Rb7InGe8Te12 (space group R3) by mBJ => calculated difference between the lowest direct gap and the fundamental band gap in mBJ 0.04 eV